First-principles data

Ge5C3 (P-43m) was studied in DFT (LDA), where its G_VRH equals 98.97 GPa, its aggregate Young's modulus Y (VRH) equals 241.1 GPa, its elastic stiffness coefficient c11 equals 241.1 GPa, its elastic stiffness coefficient c12 equals 93.28 GPa, its elastic stiffness coefficient c44 equals 120.3 GPa and its ν_VRH equals 0.218.
Within EAM (force field), CuAl₃ (#221) is found to have a G_VRH of 75.33 GPa, an aggregate Young's modulus Y (VRH) of 198.9 GPa, a ΔE relative to Cmmm of -35.18 meV per atom, a ν_VRH of 0.320, a polycrystalline P-wave velocity of 8.071 km s⁻¹ and a transverse sound velocity vt of the polycrystalline aggregate of 4.150 km s⁻¹.
Hf2ZrNbN4 (P2/m) was studied in SevenNet-0 (machine-learned potential), where its G_VRH equals 87.40 GPa, its aggregate Young's modulus Y (VRH) equals 237.7 GPa, its ν_VRH equals 0.360, its polycrystalline P-wave velocity equals 6.146 km s⁻¹, its transverse sound velocity vt of the polycrystalline aggregate equals 2.876 km s⁻¹ and its θD from elastic constants equals 424.2 K.
B1 VC was studied in GFN1-xTB (tight binding), where its G_VRH equals 113.8 GPa, its aggregate Young's modulus Y (VRH) equals 289.9 GPa, its elastic stiffness coefficient c11 equals 401.3 GPa, its elastic stiffness coefficient c12 equals 118.8 GPa, its elastic stiffness coefficient c44 equals 98.50 GPa and its ν_VRH equals 0.273. In experiments on it, the shear modulus is 163 GPa (polycrystal, 298 K), the Young's modulus is 434 GPa (B1) and the Poisson's ratio is 0.22 (298 K).
GeSi₅ (#44) was studied in DFT-PBEsol, where its G_VRH equals 60.18 GPa and its aggregate Young's modulus Y (VRH) equals 147.5 GPa.
Na₂SO (#157) was studied in MACE-MPA-0 (machine-learned potential), where its G_VRH equals 15.24 GPa, its aggregate Young's modulus Y (VRH) equals 40.55 GPa, its elastic stiffness coefficient c11 equals 58.80 GPa, its elastic stiffness coefficient c12 equals 26.64 GPa, its elastic stiffness coefficient c13 equals 25.80 GPa and its elastic stiffness coefficient c33 equals 90.43 GPa.
HfZr₂NbO₈ (#10) was studied in MACE-MPA-0 (machine-learned potential), where its G_VRH equals 94.03 GPa, its aggregate Young's modulus Y (VRH) equals 250.5 GPa, its ν_VRH equals 0.332, its polycrystalline P-wave velocity equals 7.168 km s⁻¹, its transverse sound velocity vt of the polycrystalline aggregate equals 3.595 km s⁻¹ and its θD from elastic constants equals 538.7 K.
LaScAl₂O₆ (#164) was studied in MACE-MPA-0+D3(BJ) (machine-learned potential), where its G_VRH equals 63.46 GPa, its aggregate Young's modulus Y (VRH) equals 167.9 GPa, its elastic stiffness coefficient c11 equals 194.4 GPa, its elastic stiffness coefficient c12 equals 119.8 GPa, its elastic stiffness coefficient c13 equals 138.4 GPa and its elastic stiffness coefficient c33 equals 268.1 GPa.
Ta₂NbCN₂ (#46) was studied in PET-OMat-S (machine-learned potential), where its G_VRH equals 168.1 GPa, its aggregate Young's modulus Y (VRH) equals 422.9 GPa, its highest Γ-point phonon frequency of the simulation cell equals 770.9 cm-1 and its total-energy difference E − E(ordered Amm2) equals -2.775 meV per atom.
Within MACE-MPA-0 (machine-learned potential), Ba₃Hf₂SnO₉ (#123) is found to have a G_VRH of 91.59 GPa, an aggregate Young's modulus Y (VRH) of 228.2 GPa, a ν_VRH of 0.245, a polycrystalline P-wave velocity of 5.931 km s⁻¹, a transverse sound velocity vt of the polycrystalline aggregate of 3.445 km s⁻¹ and a θD from elastic constants of 463.5 K.
Within MACE-MPA-0 (machine-learned potential), Zr₃N (#167) is found to have a G_VRH of 55.62 GPa, an aggregate Young's modulus Y (VRH) of 146.7 GPa, an elastic stiffness coefficient c11 of 205.0 GPa, an elastic stiffness coefficient c12 of 102.5 GPa, an elastic stiffness coefficient c13 of 91.75 GPa and an elastic stiffness coefficient c33 of 231.3 GPa.
Zr2MoRu3Si3 (Amm2) was studied in PET-OMat-S (machine-learned potential), where its G_VRH equals 90.73 GPa and its aggregate Young's modulus Y (VRH) equals 236.4 GPa.
Within PET-MAD-S 1.6 (machine-learned potential), YSc₂N₃ (#164) is found to have a G_VRH of 143.9 GPa, an aggregate Young's modulus Y (VRH) of 337.2 GPa, an elastic stiffness coefficient c11 of 355.5 GPa, an elastic stiffness coefficient c12 of 78.53 GPa, an elastic stiffness coefficient c13 of 72.51 GPa and an elastic stiffness coefficient c33 of 381.6 GPa.
K2Na3I5 (I4/mmm) was studied in PET-MAD-S 1.6 (machine-learned potential), where its G_VRH equals 8.84 GPa, its aggregate Young's modulus Y (VRH) equals 22.21 GPa, its elastic stiffness coefficient c11 equals 25.41 GPa, its elastic stiffness coefficient c12 equals 13.00 GPa, its elastic stiffness coefficient c13 equals 5.81 GPa and its elastic stiffness coefficient c33 equals 36.54 GPa.
Within PET-OMat-S (machine-learned potential), Ge₃Si₃N₈ (#146) is found to have a G_VRH of 121.9 GPa, an aggregate Young's modulus Y (VRH) of 307.9 GPa, an elastic stiffness coefficient c11 of 405.5 GPa, an elastic stiffness coefficient c12 of 132.8 GPa, an elastic stiffness coefficient c13 of 108.5 GPa and an elastic stiffness coefficient c33 of 439.9 GPa.
Within MACE-MPA-0 (machine-learned potential), IrCoSi₄ (#166) is found to have a G_VRH of 37.91 GPa, an aggregate Young's modulus Y (VRH) of 106.0 GPa, an elastic stiffness coefficient c11 of 228.7 GPa, an elastic stiffness coefficient c12 of 142.1 GPa, an elastic stiffness coefficient c13 of 146.3 GPa and an elastic stiffness coefficient c33 of 248.1 GPa.